DFT results

rev-vdW-DF2 gives substitutional Ir on the Mo site (Ir_Mo) in 2H-MoTe2 (1 in 8) a substitution energy of 1.57 eV.